Simulation summary

Q: What does GGA-PBEsol give for the band of the umbrella of CH3 bonded to O (3 modes per cell) at the reacting site before the step O-Hf(OMe)3* + H2O → O-Hf(OH)(OMe)2* + MeOH (earlier: Hf(OMe)4 monomer binds at O-H and loses OMe as MeOH) on α-cristobalite SiO2(101) with 4.9 single silanols per nm² (1.6 nm² cell) (remark: such values missed their lab check in r2SCAN+rVV10)?
A: The harmonic wavenumber (intensity-weighted mean) is 1406 cm-1.